| formula | system | theory | remark | activation energy of the defect's diffusivity (charge +1, 100 to 400 °C) [eV] | log10 of the diffusivity's Arrhenius prefactor in cm²/s (charge +1, 100 to 400 °C) |
|---|---|---|---|---|---|
| interstitial H in amorphous InGaZnO4 | 168-atom sample no. 7 | HSE06 + transition-state theory with r2SCAN prefactors | a learned potential made the glass; the activation energy is too high, to judge by measurements | 1.19 | -1.6 |